DFT results

DD-PBE0 on HSE06 geometries gives Zn on the La site (ZnLa) in A-La2O3 (charge -2, spin 1/2, about Cs symmetry, nucleus: La with 7 O at 2.39 to 2.73 Å, 5.54 Å from the atom with the most spin) (remark: this charge is never the stable one; the isotropic part lacks core polarization) an A_iso(¹³⁹La) of 27.0 MHz and a ¹³⁹La dipolar hyperfine term A_dip (A∥ = A_iso + 2A_dip) of 0.94 MHz.